1. gas-phase ion-pair formation e⁻ + SiMe(NH2)2 → SiMe(NH2)⁺ + NH2⁻ + e⁻: r²SCAN-D4//ωB97X-D3(BJ) (remark: not checked against measurements) thermochemical threshold energy at 0 K 10.03 eV
2. gas-phase dissociative electron attachment e⁻ + GaMe3(NMe3) → GaMe3⁻ + NMe3: ωB97M-V//ωB97X-D3(BJ) (remark: not checked against measurements) thermochemical threshold energy at 0 K 1.08 eV
3. electron-induced loss of a singly charged fluorine cation from gas-phase ZrF(OH)2 leaving neutral Zr(OH)2 and 2 free electrons: PBE0-D3(BJ)//ωB97X-D3(BJ) (remark: not checked against measurements; a ground state's spin is unsure) thermochemical threshold energy at 0 K 24.24 eV
4. gas-phase dissociative electron attachment e⁻ + Ir(CO)(NH3) → Ir(NH3)⁻ (as loosely held pieces) + CO: CCSD(T)//ωB97X-D3(BJ) (remark: not checked against measurements) thermochemical threshold energy at 0 K 2.55 eV
5. the gas-phase dissociative electron attachment e⁻ + WO(OMe)2 → W(OMe)2 + O⁻: PBE0-D3(BJ)//ωB97X-D3(BJ) (remark: not checked against measurements; a ground state's spin is unsure) thermochemical threshold energy at 0 K 5.96 eV
6. the gas-phase ion-pair formation e⁻ + WO2(OMe) → WO(OMe)⁺ + O⁻ + e⁻: CCSD(T)//ωB97X-D3(BJ) (remark: not checked against measurements; a ground state's spin is unsure) thermochemical threshold energy at 0 K 13.57 eV
7. electron-induced loss of a singly charged hydrogen cation from gas-phase SiH2(AsH3) leaving neutral SiH(AsH3) and 2 free electrons: ωB97M-V//ωB97X-D3(BJ) (remark: not checked against measurements) thermochemical threshold energy at 0 K 16.71 eV
8. ion-pair production in the gas phase (e + CFBr2I → CBr2I⁺ + F⁻ + e): PBE0-D3(BJ)//ωB97X-D3(BJ) (remark: not checked against measurements) thermochemical threshold energy at 0 K 8.69 eV
9. gas-phase ion-pair formation e⁻ + BiMe → Bi⁺ + CH3⁻ + e⁻: B2GP-PLYP-D3(BJ)//ωB97X-D3(BJ) (remark: not checked against measurements; an atom's spin-orbit lowering may be too small) thermochemical threshold energy at 0 K 9.01 eV
10. gas-phase dissociative ionization e⁻ + SnCl2(py) → SnCl2⁺ + pyridine + 2 e⁻, py: pyridine: ωB97M-V//ωB97X-D3(BJ) (remark: not checked against measurements) thermochemical threshold energy at 0 K 10.95 eV
11. gas-phase dissociative ionization e⁻ + AlCl3(thf) → AlCl2(thf)⁺ + Cl + 2 e⁻, thf: tetrahydrofuran: ωB97M-V//ωB97X-D3(BJ) (remark: not checked against measurements) thermochemical threshold energy at 0 K 10.99 eV
12. e + RuH(PF3)2 → H + Ru(PF3)2+ + 2e (dissociative ionization, gas phase): r²SCAN-D4//ωB97X-D3(BJ) (remark: not checked against measurements) thermochemical threshold energy at 0 K 10.00 eV
13. ion-pair production in the gas phase (e + SiHFBrI → SiHFBr⁺ + I⁻ + e): ωB97M-V//ωB97X-D3(BJ) (remark: not checked against measurements) thermochemical threshold energy at 0 K 8.08 eV
14. loss of Cl⁻ from NbFCl3 on gas-phase electron attachment to leave neutral NbFCl2: ωB97M-V//ωB97X-D3(BJ) (remark: not checked against measurements) thermochemical threshold energy at 0 K 0.41 eV
15. the gas-phase dissociative electron attachment e⁻ + RuBr2(CO)2 → RuBr2(CO)⁻ + CO: B2GP-PLYP-D3(BJ)//ωB97X-D3(BJ) (remark: not checked against measurements) thermochemical threshold energy at 0 K -1.46 eV
16. the gas-phase ion-pair formation e⁻ + VO2 → VO⁺ + O⁻ + e⁻: CCSD(T)//ωB97X-D3(BJ) (remark: not checked against measurements; some of this molecule's thresholds have a large triples correction) thermochemical threshold energy at 0 K 11.61 eV
17. CCl2CCl⁻ formation by electron attachment to gas-phase C2HCl3 with loss of a neutral hydrogen atom, parent molecule: trichloroethylene: r²SCAN-D4//ωB97X-D3(BJ) (remark: not checked against measurements) thermochemical threshold energy at 0 K 2.04 eV
18. ion-pair production in the gas phase (e + IrCl2Br2 → IrClBr2⁺ + Cl⁻ + e): r²SCAN-D4//ωB97X-D3(BJ) (remark: not checked against measurements; a ground state's spin is unsure) thermochemical threshold energy at 0 K 7.82 eV
19. the gas-phase dissociative electron attachment e⁻ + Hf(OiPr)4 → Hf(OiPr)3 + OiPr⁻: ωB97M-V//ωB97X-D3(BJ) (remark: not checked against measurements) thermochemical threshold energy at 0 K 3.49 eV
20. gas-phase dissociative ionization e⁻ + GaMe2(GeH3) → GaMe(GeH3) + CH3⁺ + 2 e⁻: PBE0-D3(BJ)//ωB97X-D3(BJ) (remark: not checked against measurements) thermochemical threshold energy at 0 K 13.03 eV
21. the gas-phase dissociative electron attachment e⁻ + TaFCl2 → TaCl2⁻ + F: B2GP-PLYP-D3(BJ)//ωB97X-D3(BJ) (remark: not checked against measurements; a ground state's spin is unsure) thermochemical threshold energy at 0 K 4.87 eV
22. the gas-phase dissociative electron attachment e⁻ + MoCl2(NCMe)2 → MoCl2(NCMe)⁻ + MeCN, NCMe: acetonitrile: r²SCAN-D4//ωB97X-D3(BJ) (remark: not checked against measurements; a ground state's spin is unsure) thermochemical threshold energy at 0 K -1.07 eV
23. the gas-phase dissociative ionization e⁻ + SiFClI → SiFI + Cl⁺ + 2 e⁻: PBE0-D3(BJ)//ωB97X-D3(BJ) (remark: not checked against measurements) thermochemical threshold energy at 0 K 15.97 eV
24. ion-pair production in the gas phase (e + TaCl3Br → TaCl3⁺ + Br⁻ + e): CCSD(T)//ωB97X-D3(BJ) (remark: not checked against measurements) thermochemical threshold energy at 0 K 7.93 eV